Calculated properties

crystal & system & functional & remark & result \\
\hline
bare TiN(100) & reaction ZrCl4 → ZrCl3* + Cl* at a full inhibitor layer of aniline (bound by aniline → C6H6N* + ½ H2; 4.5 per nm²), 1.78 nm² cell & r2SCAN+rVV10 & not checked against measurements; other bonds change too; the inhibitors move aside, over an unknown barrier & reaction energy before product desorption, relative to the separated reactants -0.11 eV \\
bare Cu(111) surface & reaction [C4H9S]* + Ru(tmm)(CO)3 → [C4H9S]Ru(tmm)(CO)2* + CO (Ru(tmm)(CO)3 = tricarbonyl(trimethylenemethane)ruthenium) at a full inhibitor layer of butanethiol (bound by BuSH → C4H9S* + ½ H2; 6.1 per nm²), 1.48 nm² cell, gas at 10 Pa & transition-state theory on rev-vdW-DF2//r2SCAN+rVV10 & not checked against measurements; from a constrained structure, not a true saddle; with estimated vibrations & log10 of the first-order rate constant for reaction of the adsorbed species, in s⁻¹, at 250 °C -61.7 \\